Task: estimate the GGA-PBEsol result for the band of the skeletal bend at C bonded to three C and Ru (the 3rd highest in wavenumber of 4 such; 2 modes per cell) at the reacting site after the step O-H* + Ru(EtCp)(dmpd) → O-Ru(dmpd)* + EtCpH (dmpd = 2,4-dimethylpentadienyl) on OH-terminated α-cristobalite SiO2(101) with 4.9 single Si-OH groups per nm² (1.6 nm² supercell) (remark: not checked against measurements; the product may have lower forms).
Answer: IR intensity per cell with the field normal to the surface 11 km/mol